First-principles data

PBE+D4 gives ordered GaSb0.5P0.5 [P-4m2] a calculated electronic gap between occupied and empty levels of 0.149 eV.
PW91 predicts that the point defect Si_Ga in AlGaIn2Sb4 [P-4m2] (substituted fraction x = 1/4) has a calculated electronic gap between occupied and empty levels of 0.000 eV.
DFT-LDA gives the neutral point defect V_As (site 4 of 7) in Ga3In4As7 [Cm] (periodic cell with 42 atoms) a calculated electronic gap between occupied and empty levels of 0.000 eV.
DFT (PBE) gives a neutral Ge vacancy (next to 1 Ge and 3 Si) in Si3Ge5 [P-42m] (under -1% of biaxial strain in the (001) plane, 32-atom cell) a calculated electronic gap between occupied and empty levels of 0.000 eV.
r2SCAN+rVV10 predicts that ordered Si0.5Sn0.5 [Imm2] has a calculated electronic gap between occupied and empty levels of 0.025 eV.
DFT (PBE) gives the point defect O_N (3-fold site) in MgSiN2 [R3m] (substituted fraction x = 1/14) a calculated electronic gap between occupied and empty levels of 0.164 eV and a calculated maximum gap around the Fermi energy of 0.203 eV. When undoped MgSiN2 (Pna21) is measured, the band gap is 5.6 eV (X-ray emission and absorption).
DFT (PBEsol) gives the point defect Sb_Ge in ordered Sn0.5Ge0.25Si0.25 [P-4m2] (dopant: Sb, 25%) a calculated electronic gap between occupied and empty levels of 0.000 eV.
DFT (PBE) gives the point defect B_C (site 1 of 3) in 6H-SiC (dopant: B, 16.7%) a calculated electronic gap between occupied and empty levels of 0.000 eV.
DFT (PBE) predicts that the point defect In_Mo in MoWSSe3 [P3m1] (substituted fraction x = 1/4) has a calculated electronic gap between occupied and empty levels of 0.000 eV.
DFT (PBEsol) gives the neutral point defect V_In (site 3 of 4) in AlIn2N3 [P3m1] (periodic cell with 36 atoms) (remark: doubtful: the moment doesn't fit the electron count, so bands are partly filled on this k-mesh) a calculated electronic gap between occupied and empty levels of 0.000 eV.
PBE+D3(BJ) gives a neutral Hf interstitial in HfSSe [Pm] (24-atom cell) a calculated electronic gap between occupied and empty levels of 0.000 eV.
PBE+D3(BJ) gives the neutral point defect V_Se (site 2 of 4) in ordered Hf0.75Ti0.25Se2 [P2/m] (periodic cell with 24 atoms) (remark: doubtful: the moment doesn't fit the electron count, so bands are partly filled on this k-mesh) a calculated electronic gap between occupied and empty levels of 0.000 eV.
PBEsol+D3(BJ) predicts that Si substituting for P in ZnSnP2 [P-4m2] (1 in 16) has a calculated electronic gap between occupied and empty levels of 0.000 eV.
PBE+D3(BJ) predicts that the point defect Si_Sb in ordered GaAs0.5Sb0.5 [P3m1] (substituted fraction x = 1/9) has a calculated electronic gap between occupied and empty levels of 0.000 eV.
HSE06@PBE predicts that the neutral point defect P_i in GaPO4 [I-4] (periodic cell with 30 atoms) has a calculated electronic gap between occupied and empty levels of 2.204 eV, a net spin magnetisation per cell of 1 Bohr magnetons and a highest spin magnetic moment among all atomic sites of 0.228 Bohr magnetons.
HSEsol gives a neutral Sb vacancy in AlSb [P3m1] (under +1% of biaxial strain in the (0001) plane, 36-atom cell) a calculated electronic gap between occupied and empty levels of 0.000 eV and a highest spin magnetic moment among all atomic sites of 0.148 Bohr magnetons.
PBE0 gives the point defect Al_Si (site 1 of 2) in alpha-Si3N4 (substituted fraction x = 1/12) a calculated electronic gap between occupied and empty levels of 0.000 eV.
RPBE gives the point defect Se_N (site 1 of 6) in AlIn5N6 [P3m1] (substituted fraction x = 1/18) a calculated electronic gap between occupied and empty levels of 0.000 eV.
PBE+D3(BJ) predicts that HfSe2 [P-3m1] (ε_biaxial = -1.5%, strain plane (0001)) has a calculated electronic gap between occupied and empty levels of 0.064 eV.
DFT (PBEsol) gives a neutral In-on-P antisite (next to 3 Ga and 1 In) in InGaP2 [P3m1] (36-atom cell) a calculated electronic gap between occupied and empty levels of 0.000 eV.
RPBE predicts that a neutral P vacancy (site 2 of 3) in Ga4Al2N3P3 [P3m1] (36-atom cell) has a calculated electronic gap between occupied and empty levels of 0.000 eV.
rev-vdW-DF2 predicts that PtSn2SSe5 [P3m1] has a calculated electronic gap between occupied and empty levels of 0.000 eV.
PBE+D3(BJ) gives ordered GaTe0.25Se0.75 [P3m1] (ε_biaxial = +2.4%, strain plane (0001)) a calculated electronic gap between occupied and empty levels of 0.088 eV.
r2SCAN meta-GGA gives the point defect Cl_S (site 5 of 5) in Sn4VS5Se5 [Cm] (dopant: Cl, 20%) a calculated electronic gap between occupied and empty levels of 0.077 eV.